First-principles data

1. In<sub>2</sub>Zn<sub>2</sub>MgSe<sub>6</sub> (P1, no. 1), -1% (100) biaxial strain: MACE-MPA-0 (machine-learned potential) strain energy 1.075 meV atom⁻¹, average in-plane stress (σ<sub>xx</sub> + σ<sub>yy</sub>)/2 (tensile > 0) -0.631 GPa
2. ordered Cd<sub>0.2</sub>Hg<sub>0.4</sub>Zn<sub>0.4</sub>Se (I-4m2, no. 119), +2% (001) biaxial strain: Stillinger-Weber (force field) strain energy 5.385 meV atom⁻¹, average in-plane stress (σ<sub>xx</sub> + σ<sub>yy</sub>)/2 (tensile > 0) 1.648 GPa
3. wurtzite InSb (P6<sub>3</sub>mc, no. 186), uniaxial strain ∥ [0001]: -0.75%: r2SCAN+D4+SOC strain energy 0.499 meV atom⁻¹, σ (uniaxial, tension positive) -0.604 GPa
4. C40 CrSi<sub>2</sub> (P6<sub>2</sub>22, no. 180), uniaxial strain ∥ [0001]: -3.6%: PET-OMAD-S+D3(BJ) (machine-learned potential) strain energy 17.75 meV atom⁻¹, σ (uniaxial, tension positive) -14.30 GPa
5. Zn<sub>2</sub>AgAu<sub>2</sub>Ca (P-3m1, no. 164), -1% (0001) biaxial strain: DFT-r2SCAN (remark: doubtful) strain energy 1.979 meV atom⁻¹
6. SrO<sub>2</sub> (Cmcm, no. 63), +1% (001) biaxial strain: DFT-r2SCAN strain energy 1.433 meV atom⁻¹, average in-plane stress (σ<sub>xx</sub> + σ<sub>yy</sub>)/2 (tensile > 0) 1.270 GPa
7. In<sub>2</sub>Te<sub>5</sub> (I4/m, no. 87), -4.5% (001) biaxial strain: DFT-PBEsol strain energy 25.31 meV atom⁻¹, average in-plane stress (σ<sub>xx</sub> + σ<sub>yy</sub>)/2 (tensile > 0) -3.251 GPa
8. Sc2InN3 (Immm), +3% uniaxial strain along [100]: MS0 strain energy 11.52 meV atom⁻¹, σ (uniaxial, tension positive) 10.32 GPa